Calculations on aqueous [Co(NH3)5(H2O)]³⁺ (octahedral, singlet) with ωB97M-V/SMD//B3LYP-D4 with no outer waters yield a lowest Wiberg bond order from Co to ammonia of 0.40, a highest Wiberg bond order from Co to ammonia of 0.48 and a WBI for the Co–O_water bond of 0.26.